DFT results

Within RPBE//rev-vdW-DF2, Ru(EtCp) adsorbed on Ru/Si-terminated CsCl-type RuSi(110) (remark: the same calculation in rev-vdW-DF2 missed its lab check) is found to have an energy of formation from Ru(s), CH₄(g) and H₂(g) of 8.05 eV.
Within r2SCAN+rVV10//rev-vdW-DF2, SiCl₃ adsorbed on the Si-terminated C54 TiSi₂(111) surface (remark: the same calculation in rev-vdW-DF2 missed its lab check) is found to have an E_form (ref. HCl(g), SiH₄(g), H₂(g)) of -3.26 eV.
Within optB88-vdW//rev-vdW-DF2, CH3C(C)NCCH adsorbed on Co/Si-terminated CoSi(100) (remark: the same calculation in rev-vdW-DF2 missed its lab check) is found to have an E_form (ref. CH₄(g), NH₃(g), H₂(g)) of 6.63 eV.
Within r²SCAN, fluorine interstitial defect in amorphous In-Ga-Zn oxide of metal composition In:Ga:Zn = 5:1:6 (at a site where it rests at charge -1 as a fluoride ion, with F bonded to Ga at 1.98 Å, Zn at 2.10 Å, In at 2.60 Å, Fermi level at the conduction band minimum, against ½F2) (remark: a learned potential made the glass; not checked against measurements; one site in one model) is found to have a charged-state formation energy (q = -1) of -2.93 eV.
CoCl on Si-terminated CoSi₂(111) was studied in r2SCAN+rVV10//rev-vdW-DF2 (remark: the same calculation in rev-vdW-DF2 missed its lab check), where its energy of formation from Co(s), HCl(g) and H₂(g) equals -1.05 eV.
adsorbed RhO(hfac) on rhodium (111) (hfac: hexafluoroacetylacetonate) was studied in RPBE//rev-vdW-DF2 (remark: the same calculation in rev-vdW-DF2 missed its lab check), where its ΔE_form, energy zero set by solid Rh and H₂O, CH₄, HF and H₂ gases equals 13.43 eV.
(N₂)_i in low-density a-InGaZnO₄ (ρ = 4.75 g cm⁻³) (void-adjacent site, q = 0 geometry: N₂ molecule, no metal bond on one N, d(N–Zn) = 2.39 Å for the other, E_F = E_CBM, referenced to gas-phase N₂) was studied in HISS (remark: a learned potential made the glass; not checked against measurements; without dispersion; one site in one model), where its charged-state formation energy (q = 0) equals -0.13 eV.
Within HSE06, oxygen vacancy in 3:1:1 amorphous In-Ga-Zn oxide (In:Ga:Zn cation ratio) (mean over 4 sites with 4 In around the O site, Fermi level at the conduction band minimum, against ½O2) (remark: a learned potential made the glass; not checked against measurements) is found to have a charged-state formation energy (q = +2) of 2.99 eV.
Me-amd adsorbed on Al-terminated θ-CuAl2(001) (Me-amd: N,N'-dimethylacetamidinate) was studied in rev-vdW-DF2 (remark: this method missed its lab check), where its E_form (ref. CH₄(g), NH₃(g), H₂(g)) equals 2.38 eV.
Within HSE06, substitutional Cl on the O site in amorphous In-Ga-O (In:Ga = 3:1) (site: O, original bonds: In 2.15/2.16/2.17/2.21 Å, Fermi level: CBM, reference states: ½Cl₂ and ½O₂) (remark: a learned potential made the glass; not checked against measurements; one site in one model; in a larger cell the conduction band may take its electrons) is found to have a charged-state formation energy (q = -1) of 4.16 eV.
Within optB88-vdW//rev-vdW-DF2, MoO* on Mo(321) (remark: the same calculation in rev-vdW-DF2 missed its lab check) is found to have an energy of formation from Mo(s), H₂O(g) and H₂(g) of -1.58 eV.
Within optB88-vdW//rev-vdW-DF2, Al(CH₃)F on Al-terminated Al₃Ti(110) (remark: the same calculation in rev-vdW-DF2 missed its lab check) is found to have a formation energy taking Al(s), CH₄(g), HF(g) and H₂(g) as the reference states of -2.11 eV.
Within HSE06, missing O atom near the interface of amorphous HfO₂ with amorphous InGaZn₄O₇ (a-InGaZn₄O₇ side, 2.7 Å from interface 1, local coordination 1 Ga + 3 Zn, Fermi level at the valence band maximum of a-InGaZn₄O₇, O₂ molecule reference) (remark: one site in one model; includes a wider rearrangement of the stack; not converged with the cell's size; a lower structure may be missing; not checked against measurements) is found to have a ΔH_f (q = +2) of -1.89 eV.
H_i point defect near the interface of a-Al₂O₃ on a-SiO₂ (d = 5.1 Å from interface 1 into a-SiO₂, bonding: 1 O (q = +1), 1 Si (q = -1), E_F = VBM of a-Al₂O₃, reference: molecular H₂) was studied in HISS (remark: one site in one model; not checked against measurements), where its ΔH_f (q = 0) equals 2.26 eV.
Within HSE06, an O vacancy near the interface of SiO₂ on the (0001) and (000-1) faces of 4H-SiC (0.7 Å into the amorphous SiO2 from interface 2, the C face, (000-1), of 4H-SiC against SiO2, at a site bonded to 1 C + 1 Si, Fermi level at the VBM of 4H-SiC, against O2 molecules) (remark: one site in one model; the defect moves or rebonds away from this site; not checked against measurements) is found to have a ΔH_f (q = -2) of 10.41 eV.
Within rev-vdW-DF2, surface-bound Mo(NH₂)(CO)₃ on (001)-oriented, Mo/N-terminated beta-phase Mo₂N (remark: this method missed its lab check) is found to have a ΔE_form, energy zero set by solid Mo and CH₄, H₂O, NH₃ and H₂ gases of 2.63 eV.
Hf(NH)F3 adsorbed on Hf/N-terminated HfN(100) was studied in r2SCAN+rVV10//rev-vdW-DF2 (remark: the same calculation in rev-vdW-DF2 missed its lab check), where its formation energy taking Hf(s), HF(g), NH₃(g) and H₂(g) as the reference states equals -9.79 eV.
SiClCH₃* on W(110) was studied in r2SCAN+rVV10//rev-vdW-DF2 (remark: the same calculation in rev-vdW-DF2 missed its lab check; some starts fell apart, so it may be short-lived), where its formation energy ΔE_f with respect to gaseous CH₄, SiH₄, HCl and H₂ equals -2.13 eV.
Within r2SCAN+rVV10//rev-vdW-DF2, cyclo-C(C)CCHCHCH/NiSi(111) (Ni/Si termination) (remark: the same calculation in rev-vdW-DF2 missed its lab check; the surface itself rearranges) is found to have a formation energy ΔE_f with respect to gaseous CH₄ and H₂ of 7.81 eV.
SiBr2Cl adsorbed on Si-terminated ZrSi2(021) (axes c < a < b) was studied in rev-vdW-DF2 (remark: this method missed its lab check), where its formation energy ΔE_f with respect to gaseous HCl, SiH₄, HBr and H₂ equals -3.56 eV.
an O vacancy near the interface of amorphous HfO2 on amorphous InGa3Zn2O8 (5.8 Å into the amorphous HfO2 from interface 1, at a site bonded to 4 Hf, Fermi level at the VBM of amorphous InGa3Zn2O8, against O2 molecules) was studied in HSE06 (remark: one site in one model; not converged with the cell's size; a lower structure may be missing; not checked against measurements), where its ΔH_f (q = +2) equals -3.28 eV.
Within HSE06, missing oxygen atom in amorphous Ga-Zn oxide with an Ga-to-Zn atomic ratio of 2:1 (mean over sites, E_F = E_c, versus ½O₂) (remark: a learned potential made the glass; not checked against measurements) is found to have a charged-state formation energy (q = +2) of 4.80 eV and a charged-state formation energy (q = 0) of 3.83 eV.
Within r2SCAN+rVV10//rev-vdW-DF2, CH3CC adsorbed on Ru(0001) precovered with 3.9 N per nm² (1.02 nm² cell) (remark: the same calculation in rev-vdW-DF2 missed its lab check on clean surfaces; the search may have missed a lower arrangement of the layer) is found to have a formation energy ΔE_f with respect to gaseous CH₄ and H₂ of 3.14 eV and a ΔE_ads relative to the clean surface (positive = weaker adsorption) of 0.69 eV.
Within RPBE//rev-vdW-DF2, Al(N(CH₃)₂)Cl bound to the Al termination of RuAl(100) (remark: the same calculation in rev-vdW-DF2 missed its lab check) is found to have a ΔE_form, energy zero set by solid Al and CH₄, NH₃, HCl and H₂ gases of 0.39 eV.
N on O's site in amorphous In-Ga-Zn oxide (In:Ga:Zn = 4:1:1) (at an O site originally bonded to In at 2.08 Å, In at 2.12 Å, In at 2.13 Å, Fermi level at the conduction band minimum, against ½N2 and ½O2) was studied in r²SCAN (remark: a learned potential made the glass; not checked against measurements, and a related check on crystals missed; one site in one model), where its charged-state formation energy (q = +1) equals 4.90 eV.
Within HSE06 (relaxed in HSE06), O interstitial in an amorphous In-Zn mixed oxide (In:Zn = 1:2 by moles of metal) (at a site where it rests at charge 0 as a peroxide ion, with O bonded to In at 2.23 Å, In at 2.32 Å, and O bonded to In at 2.19 Å, In at 2.29 Å, In at 2.41 Å, Fermi level at the conduction band minimum, against ½O2) (remark: a learned potential made the glass; not checked against measurements, and a related check on crystals missed; one site in one model) is found to have a charged-state formation energy (q = 0) of 0.81 eV, a charged-state formation energy (q = -1) of 0.40 eV and a charged-state formation energy (q = -2) of -0.67 eV.
O adatom on the Si-terminated (110) surface of Mo₃Si was studied in optB88-vdW//rev-vdW-DF2 (remark: the same calculation in rev-vdW-DF2 missed its lab check), where its formation energy ΔE_f with respect to gaseous H₂O and H₂ equals -0.76 eV.
CH₃C(CH₂)(CH₃)N/MoSi₂(101̄1) (hexagonal phase, Si termination) was studied in rev-vdW-DF2 (remark: this method missed its lab check), where its E_form (ref. CH₄(g), NH₃(g), H₂(g)) equals 2.35 eV.
Within optB88-vdW//rev-vdW-DF2, SiI adsorbed on Si-terminated TiSi(210) (axes b < c < a) (remark: the same calculation in rev-vdW-DF2 missed its lab check) is found to have an E_form (ref. SiH₄(g), HI(g), H₂(g)) of -1.29 eV.
substitutional N on the O site in amorphous Ga-Zn-O (Ga:Zn = 1:1) (O site originally coordinated by Ga (1.79 Å) and two Zn (1.90, 1.95 Å), E_F at the CBM, referenced to ½N₂ and ½O₂) was studied in HSE06 (remark: a learned potential made the glass; not checked against measurements, and a related check on crystals missed; one site in one model), where its charged-state formation energy (q = -1) equals 3.58 eV.
Within rev-vdW-DF2, CHCHCC(C)O* on Ir(211) (remark: this method missed its lab check) is found to have an E_form (ref. CH₄(g), H₂O(g), H₂(g)) of 5.43 eV.
Within HISS, missing O atom near the interface of amorphous Al₂O₃ with amorphous InGaZnO₄ (interface 1, depth 0.6 Å into a-Al₂O₃, first shell of 3 Al, Fermi energy at the a-InGaZnO₄ VBM, molecular O₂ as reference) (remark: one site in one model; not checked against measurements) is found to have a ΔH_f (q = 0) of 7.04 eV.